[DFT-LDA] rhombohedral ordered In0.25Al0.75As0.25Sb0.75 (R3m, #160): harmonic mean of the directional hole effective masses = 0.134 m₀
[WC] rhombohedral Y2CS (R3m, #160) (remark: doubtful: the gap is so narrow that the bands may be inverted): harmonic mean of the directional hole effective masses = 0.236 m₀